- In6Te7Se (space group Pm), intermediate defect pair: r²SCAN+D3(BJ) minimum Se–Se separation 4.249 Å